Computed values

MACE-MPA-0 (machine-learned potential) run on monoclinic Ca3PdZn8 (C2/m, no. 12) finished: G_VRH = 24.82 GPa, Hill-averaged Young's modulus = 64.54 GPa, c11 = 77.40 GPa, c12 = 37.13 GPa, c13 = 38.48 GPa, c33 = 107.7 GPa